{"formula": "Co1 O3 Ti1(0001)", "sg": "#148", "case": "top layer Co, then 3 O", "xc": "r2SCAN+U", "tensile surface stress averaged over directions [N/m]": -1.9}
{"formula": "S8 Zr5(0001)", "sg": "#166", "case": "top layer half a layer of Zr, then 3 S", "xc": "r2SCAN meta-GGA", "tensile surface stress averaged over directions [N/m]": -0.6}
{"formula": "Cl2 Tl1(112)", "sg": "#88", "case": "top layer Cl, then 2 Cl", "xc": "r2SCAN+rVV10", "tensile surface stress averaged over directions [N/m]": 0.2}
{"formula": "B2 Nb1 Ni1(101)", "sg": "#62", "case": "top layer 2 Ni, then 2 B", "xc": "r2SCAN meta-GGA", "tensile surface stress averaged over directions [N/m]": 3.0}
{"formula": "Al20 Cr2 Y1(110)", "sg": "#227", "case": "top layer half a layer of CrAl, then 2 Al", "xc": "r2SCAN meta-GGA", "tensile surface stress averaged over directions [N/m]": 2.4}
{"formula": "Ba1 Ca2 Mg9(10-11)", "sg": "#166", "case": "top layer half a layer of Ba, then Mg", "xc": "r2SCAN meta-GGA", "tensile surface stress averaged over directions [N/m]": 0.3}
{"formula": "Ba2 P2 S6(011)", "sg": "#14", "case": "top layer BaS, then S", "xc": "r2SCAN+rVV10", "tensile surface stress averaged over directions [N/m]": 0.3}
{"formula": "Bi12 Ge1 O20(100)", "sg": "#197", "case": "top layer half a layer of O, then 2 O", "xc": "r2SCAN meta-GGA", "tensile surface stress averaged over directions [N/m]": -0.4}
{"formula": "TiPd3Al", "sg": "Cmcm", "case": "(001) surface, ending in TiPd3Al over TiPd3Al", "xc": "r2SCAN meta-GGA", "tensile surface stress averaged over directions [N/m]": 1.9}
{"formula": "α-ThSi2-type CaSi2(001)", "case": "top layer half a layer of Ca, then Si", "xc": "r2SCAN meta-GGA", "tensile surface stress averaged over directions [N/m]": 3.2}
{"formula": "Ho3PON4", "sg": "I4/mcm", "case": "(100) surface, ending in Ho over 2 N", "xc": "r2SCAN meta-GGA", "remark": "The ionisation energy lies outside the usual range, so it may be wrong; 4f levels left out", "tensile surface stress averaged over directions [N/m]": 1.7}
{"formula": "Ti2InN", "sg": "P63/mmc", "case": "(10-10) surface, ending in half a plane of N over Ti2In", "xc": "r2SCAN meta-GGA", "tensile surface stress averaged over directions [N/m]": 0.6}
{"formula": "Ge1 Mg1 Mn1(100)", "sg": "#129", "case": "top layer Ge1 Mg1 Mn1, then Ge1 Mg1 Mn1", "xc": "r2SCAN meta-GGA", "tensile surface stress averaged over directions [N/m]": -0.2}
{"formula": "Ge3 Y1(110)", "sg": "#63", "case": "top layer Y, then Ge", "xc": "r2SCAN meta-GGA", "tensile surface stress averaged over directions [N/m]": -0.1}
{"formula": "Al1 Pt1 Si1(100)", "sg": "#216", "case": "top layer half a layer of Pt, then AlSi", "xc": "r2SCAN meta-GGA", "tensile surface stress averaged over directions [N/m]": 1.0}
{"formula": "cubic SiP2(100)", "case": "top layer P, then Si", "xc": "r2SCAN meta-GGA", "tensile surface stress averaged over directions [N/m]": 1.9}
{"formula": "Al2 Ce1 Pt1(010)", "sg": "#63", "case": "top layer Ce, then 2 Al", "xc": "r2SCAN meta-GGA", "tensile surface stress averaged over directions [N/m]": 0.3}
{"formula": "Mg3MnNi2", "sg": "Fd-3m", "case": "(100) surface, ending in half a plane of Mn over 2 Ni", "xc": "r2SCAN meta-GGA", "tensile surface stress averaged over directions [N/m]": 0.5}
{"formula": "In4 Ir4 Sr3(100)", "sg": "#217", "case": "top layer 2 In, then 2 Ir", "xc": "r2SCAN meta-GGA", "tensile surface stress averaged over directions [N/m]": 0.4}
{"formula": "Ni2B", "sg": "I4/mcm", "case": "(101) surface, ending in Ni over B", "xc": "r2SCAN meta-GGA", "tensile surface stress averaged over directions [N/m]": 3.7}
{"formula": "In2 O1 Ti6(110)", "sg": "#12", "case": "top layer TiIn, then 2 Ti", "xc": "r2SCAN meta-GGA", "tensile surface stress averaged over directions [N/m]": 2.1}
{"formula": "Al1 Ir4 Sc3(011)", "sg": "#47", "case": "top layer half a layer of IrAl, then ScIr", "xc": "r2SCAN meta-GGA", "tensile surface stress averaged over directions [N/m]": 1.7}
{"formula": "BaPt4Ge12", "sg": "Im-3", "case": "(100) surface, ending in half a plane of Pt over 4 Ge", "xc": "r2SCAN meta-GGA", "tensile surface stress averaged over directions [N/m]": -0.5}
{"formula": "CsCl-type MgRh(110)", "sg": "#221", "case": "top layer MgRh, then MgRh", "xc": "r2SCAN meta-GGA", "tensile surface stress averaged over directions [N/m]": 1.4}